crystal & theory & ε$_d$ − E$_F$ [eV] & energy change of the most favourable swap with the second atomic layer [eV] & OH adsorption energy relative to the scaling line [eV] \\
\hline
Pt supported on Rh-covered Ru(0001) under an external strain of −0.3% & RPBE & -2.45 & 0.57 & 0.25 \\